{"compound": "hexagonal TaSnSe₂", "space_group": "P6̄m2", "method": "r2SCAN-L", "electronic density of states near the Fermi level (within about 0.2 eV) [states/eV per atom]": 0.415, "mean Fermi speed [10⁵ m/s]": 4.597}
{"compound": "Y2Ni2Te", "space_group": "P-6m2", "system": "(11-20) surface, 8.0 Å film", "method": "MS1", "electronic density of states near the Fermi level (within about 0.2 eV) [states/eV per atom]": 0.681}